r2SCAN+rVV10+SOC predicts that an isolated sheet of PbAt<sub>2</sub> (parallel-stacked bilayer, At on top of Pb) has an electron affinity of 4.27 eV.
GGA-PBEsol gives CsNaZn<sub>2</sub>P<sub>2</sub> [#99] a formation energy of -0.38 eV per atom.
SCAN predicts that Ca<sub>2</sub>SiGeO<sub>6</sub> [#225] (m/n superlattice, m = 1, n = 1) has a formation energy of -2.82 eV per atom.
GGA-PBEsol gives LaYIr<sub>2</sub>AlGa<sub>2</sub> [#8] (m/n superlattice, m = 2, n = 2) a volume of 19.3 Å³ per atom.
r²SCAN gives CsAuHgTe2 [Cmme] a volume of 38.0 Å³ per atom.
PET-OMAD-S (machine-learned potential) predicts that LiMgYAg [#119] (m/n superlattice, m = 3, n = 3) has a formation energy of -0.11 eV per atom.
GGA-PBEsol predicts that TaCoNiAl [#156] (m/n superlattice, m = 3, n = 3) has a bulk modulus of 213 GPa.
mBEEF predicts that CsBaSb [#129] has a mean electron effective mass of 0.32 electron masses.
OFR2 predicts that elemental manganese [#191] has a density of states within about 0.4 eV of the Fermi level of 1.197 states/eV per atom.
r²SCAN predicts that Pd<sub>2</sub>S<sub>2</sub>SeTe [P2<sub>1</sub>, #4] (4/4 superlattice) (remark: doubtful: it includes the strain energy of another functional's geometry) has a formation energy of -0.31 eV per atom.
GGA-PBEsol gives FeCoPt<sub>2</sub>Ni<sub>2</sub> [#187] (m/n superlattice, m = 1, n = 1) a volume of 12.3 Å³ per atom.
DFT-LDA predicts that Ba<sub>2</sub>AgIrS<sub>4</sub> [#12] (m/n superlattice, m = 1, n = 1) has a density of states within about 0.4 eV of the Fermi level of 0.774 states/eV per atom.